Simulation summary

ordered AlP0.625As0.375 in Amm2, lattice fixed to that of Al8P5Sb3; DFT-r2SCAN; transverse speed of sound in a polycrystal: 4.183 km/s; elastic Debye temperature: 478.3 K
Pt2S3 in R-3m, at 3 GPa; MVS; calculated band gap: 0.00 eV
Ga3PdPt2LaCa2 in Amm2; PET-OMat-S (machine-learned potential); shear modulus (Hill average): 20.62 GPa; Young's modulus (Hill average): 56.67 GPa; Poisson's ratio (Hill average): 0.374; longitudinal speed of sound in a polycrystal: 3.559 km/s; transverse speed of sound in a polycrystal: 1.595 km/s; elastic Debye temperature: 194.0 K
Al2Ga2N3P in R3m; PET-MAD-S 1.6 (machine-learned potential); volume: 12.7 Å³/atom
Pt5Yb in Cm; DFT-PBEsol (remark: doubtful); density of states within about 0.4 eV of the Fermi level: 0.936 states/eV per atom
Se2F in C2/m; vdW-DF3-opt1 (remark: doubtful: the smearing may have much effect on the result); shear modulus (Hill average): 12.60 GPa; Young's modulus (Hill average): 32.96 GPa
B4N2PBi in Cm; RPA@r2SCAN; energy of formation: 0.10 eV/atom
SmS2 in P4/nmm; PET-OMat-S (machine-learned potential) (remark: doubtful: it includes the strain energy of another functional's geometry); energy relative to the P21/c structure: 67.66 meV/atom
Al4B3As7 in R3m; DFT-PBEsol; hole mass (harmonic mean over directions): 0.204 m_e
C2H5O3Re in P21/c, at 1.5 gigapascals; SG4 (remark: doubtful); hole mass (harmonic mean over directions): 7.245 m_e
TiRh2B4 in Immm; DFT-PBEsol; energy of formation: -0.66 eV/atom
CdIn6Ba2 in P-3m1; MACE-MPA-0 (machine-learned potential); energy of formation: -0.36 eV/atom
Tl4Pt3IrSr2 in P-4m2; DFT-PBEsol; energy of formation: -0.25 eV/atom
RhSrRbF6 in F-43m; DFT-PBEsol; volume: 14.4 Å³/atom
NiCo5Rh4 in P-6m2; PET-OMat-S (machine-learned potential); shear modulus (Hill average): 100.7 GPa; Young's modulus (Hill average): 258.6 GPa; elastic constant C11: 355.2 GPa; elastic constant C12: 133.8 GPa; elastic constant C13: 114.0 GPa; elastic constant C33: 362.8 GPa
In2CN2O2 in P63/mmc; DFT-r2SCAN; volume: 12.5 Å³/atom
C8H10N2 in P21/c, at 4 GPa; r2SCAN+D3(BJ); hole mass (harmonic mean over directions): 1.319 m_e
BaEuAg2Cu2Ge4 in C222; CHGNet 0.3.0 (machine-learned potential); volume: 21.0 Å³/atom
PdSe6Br2 in P-1; DFT (LDA) (remark: doubtful: it relaxed to a cell whose proportions differ from the given one's by over 8%); volume: 23.8 Å³/atom
Sn3Cu7 in C2/m, +3% strain applied along the [001] axis; DFT-HSE06; density of states within about 0.2 eV of the Fermi level: 0.241 states/eV per atom
Fe2Co7 in P-62m; DFT-PBEsol; net moment: 1.70 μB/atom
MnFe3Si4 in R3; PBEsol+DMFT; largest lasting moment of a d shell in the paramagnet: 1.041 μB; largest instantaneous moment of a d shell: 2.124 μB; mass enhancement of the quasiparticles: 1.791
MgTa2O6 in P42/mnm; DFT-HSE06; lattice constant a: 4.723 Å; lattice constant c: 9.185 Å; density: 7.816 g/cm³; mean distance to the nearest neighbour: 1.987 Å; shortest distance from O to its first shell of neighbours: 1.969 Å; longest distance from O to its first shell of neighbours: 2.109 Å; vs experiment: a = 4.713, c = 9.187 Å (trirutile)
chalcopyrite GaAgS2, -0.8% biaxial strain parallel to (100); DFT-HSE06; calculated band gap: 2.30 eV; vs experiment: unstrained GaAgS2 (chalcopyrite, I-42d): band gap = 2.55 eV